Computed values

According to r2SCAN, TiCo6Al5 in Cmmm has a mean atomic volume of 11.7 Å3/atom.

According to r2SCAN, Zr6AlN in R-3, no. 148 has an average Zr Bader charge of 0.54 e, an average Al Bader charge of -1.24 e and an average N Bader charge of -2.03 e.